Calculated properties

[r2SCAN meta-GGA] ordered NbAs1.5P0.5 (Cm): unit-cell parameter a = 9.244 Å, unit-cell edge length b = 3.381 Å, cell parameter along the c axis = 7.788 Å, calculated density = 6.889 g/cm^3, average distance from each atom to its closest neighbor = 2.585 Å, conventional unit-cell parameter β = 119.0 deg